First-principles data

We ran HSE06+D3(BJ) on a neutral Zr-on-Nb antisite defect in Nb$_{2}$ZrHfS$_{8}$ (C2/m) (24-atom supercell, elemental reference states) (remark: doubtful: it includes the strain energy of another functional's geometry) and found that its E$_{f}$ is -2.1 eV.
When AuPd$_{2}$Y$_{2}$ (P4/mbm) is calculated with rMS-RPBEl (remark: doubtful: it includes the strain energy of another functional's geometry), the formation enthalpy is -0.9 eV atom⁻¹.
We ran HSE06 on a sheet of CdPSe2S and found that its theoretical max. energy gap near E$_{F}$ is 2.584 eV and its theoretical energy gap between occupied and unoccupied states is 2.584 eV.
When the (100) face of ScYAs (P4/nmm) (12.2 Å thick film) is calculated with r2SCAN, the E$_{surf}$ is 1.3 J/m2.
When a neutral Y-on-Sn antisite in Y6CoSn2 (P31m) (27-atom cell) is calculated with PBEsol, the DOS near E$_{F}$ (about ±0.4 eV) is 1.111 states/eV per atom.
When MnTaGe (P$\bar{6}$2m) is calculated with mBEEF, the DOS near E$_{F}$ (about ±0.4 eV) is 0.718 states/eV per atom, the spin polarization near E$_{F}$ is -24.62 % and the largest atomic spin magnetic moment is 3.032 μ_B.
We ran LDA on a sheet of WReSe3S and found that its DOS near E$_{F}$ (about ±0.4 eV) is 0.424 states/eV per atom.
When Cu$_{4}$NaK$_{3}$S$_{4}$ (C2/m) is calculated with PBEsol, the effective mass of electrons is 0.12 m0.
When Cd2SnSe2S2 (P1) is calculated with HSE06, the mass per unit volume is 4.838 g/cm³, the mean nearest-neighbour distance is 2.489 Å, the cell length a is 5.729 Å, the unit-cell edge length b is 5.770 Å, the cell parameter along the c axis is 7.077 Å and the mean bond length at the Se site for 3-fold coordination is 2.626 Å.
When substitutional Fe in α-tin (x_Fe = 6.25%) is calculated with HSE06 (remark: doubtful), the spin polarization near E$_{F}$ is 16.42 %.
We ran r²SCAN+D3(BJ) on the (010) surface of Ca5As4P4 (C2/m) (6.0 Å film) and found that its ionisation energy is 3.4 eV.
We ran HSE06 on Zn$_{3}$Hg$_{2}$S$_{3}$Te$_{2}$ (Cm) and found that its theoretical E$_{gap}$ is 0.9 eV.
We ran PBEsol on a (010) surface slab of AlIn$_{2}$NiIr$_{2}$Ti$_{3}$ (~13 Å thick, indexed on the ordered crystal's axes, outermost In replaced by Ga) and found that its DOS near E$_{F}$ (about ±0.2 eV) is 0.738 states/eV per atom.
We ran HSE06 on a neutral Ge-on-Si antisite (site 7 of 7) in GeSi13 (P1) (42-atom cell) and found that its theoretical max. energy gap near E$_{F}$ is 1.132 eV and its theoretical energy gap between occupied and unoccupied states is 1.132 eV.
When a neutral Zr interstitial in Zr3NO (R-3) (30-atom cell) is calculated with LDA, the DOS near E$_{F}$ (about ±0.4 eV) is 0.451 states/eV per atom.
When the (001) face of SnGa$_{2}$CdO$_{6}$ (C2/c) (11.1 Å thick film) is calculated with LDA, the electron affinity χ is 5.8 eV.
When an O atom occupying a N lattice site (site 7 of 8) in ScYN$_{2}$ (Pmm2) (1 of 16 replaced) is calculated with HSE06, the theoretical max. energy gap near E$_{F}$ is 0.923 eV and the theoretical energy gap between occupied and unoccupied states is 0.000 eV.
We ran SCAN+rVV10 on Heusler MnFe2Al (Fm-3m) (remark: not the ground state; doubtful: the result may owe much to the strain of another method's geometry) and found that its DOS near E$_{F}$ (about ±0.4 eV) is 1.158 states/eV per atom, its spin polarization near E$_{F}$ is -9.29 % and its largest atomic spin magnetic moment is 1.913 μ_B.
We ran r2SCAN on Zn substituting for Mo in A15 Mo3Pt (Pm-3n) (1 in 24) and found that its DOS near E$_{F}$ (about ±0.4 eV) is 0.920 states/eV per atom.
When the (110) face of Rh$_{4}$TiZr$_{3}$ (P4/mmm) (8.8 Å thick film) is calculated with r2SCAN, the mean nearest-neighbour distance is 2.692 Å, the slab thickness between the outermost nuclei is 7.062 Å and the smallest interatomic separation is 2.514 Å.
When bulk LaCoO3 (perovskite, R-3c) is measured, the band gap is 0.5 eV (low-spin state, t2g to eg gap). We ran HSE06 on the (001) face of lanthanum cobaltite (Pnma) (10.8 Å thick film) (remark: doubtful) and found that its theoretical E$_{gap}$ is 0.7 eV.
When the neutral F interstitial in MoTiS$_{2}$Se$_{2}$ (P3m1) (24-atom supercell, elemental reference states) is calculated with r²SCAN+D3(BJ) (remark: doubtful: the cell, or its vacuum, may be too small for this result), the E$_{f}$ is -2.5 eV.
We ran PBEsol on Mo$_{3}$V$_{3}$Sb$_{2}$ (R32) and found that its DOS near E$_{F}$ (about ±0.2 eV) is 0.646 states/eV per atom, its polycrystalline shear modulus in the Voigt-Reuss-Hill approximation is 110.2 GPa, its isotropic Young's modulus in the Voigt–Reuss–Hill (VRH) scheme is 282.8 GPa, its elastic tensor component C$_{11}$ is 361.3 GPa, its elastic tensor component C$_{12}$ is 144.2 GPa and its elastic tensor component C$_{13}$ is 150.0 GPa.
When VMoS$_{4}$ (C2/m) is calculated with r²SCAN+D3(BJ), the formation enthalpy is -1.0 eV atom⁻¹.
We ran HSE06 on Hg substituting for Au in AuZnGe (F-43m) (1 in 8) and found that its DOS near E$_{F}$ (about ±0.4 eV) is 0.244 states/eV per atom.
When a Ta atom occupying a Pt lattice site in Pt$_{2}$B (P6$_{3}$/mmc) (1 of 16 replaced) is calculated with PBEsol, the ΔE$_{sub}$ is -0.3 eV.
We ran GAM on the (001) surface of Ni2PtF8 (C2/m) (12.5 Å film) (remark: not the ground state; doubtful: it includes the strain energy of another functional's geometry) and found that its E$_{surf}$ is 0.1 J/m2.
When an Au atom occupying an Ag lattice site in AgSr$_{4}$ (R$\bar{3}$m) (1 of 7 replaced) is calculated with HSE06, the DOS near E$_{F}$ (about ±0.4 eV) is 0.893 states/eV per atom.
We ran PBEsol on a Sn atom occupying a Ga lattice site in Ga$_{4}$Pd$_{8}$Y (C2/m) (1 of 8 replaced) (remark: doubtful: it relaxed to a cell whose proportions differ from the given one's by over 8%) and found that its ΔE$_{sub}$ is 0.7 eV.
We ran LDA on the (110) face of AuRbC$_{2}$ (P4/mmm) (15.8 Å thick film) and found that its electron affinity χ is 2.8 eV.
When Ga$_{6}$NSb$_{2}$PAs$_{2}$ (Pm) is calculated with HSE06 (remark: doubtful: it includes the strain energy of another functional's geometry), the ΔE$_{mix}$ vs. Pm Ga$_{6}$NP$_{3}$As$_{2}$ and Pm Ga$_{6}$NSb$_{3}$As$_{2}$ is 32.15 meV/atom.
When a Co atom occupying a Ge lattice site in chalcopyrite-type zinc germanium phosphide (1 of 8 replaced) is calculated with r²SCAN+rVV10, the net spin magnetic moment per cell is 1 μ_B and the largest atomic spin magnetic moment is 1.062 μ_B.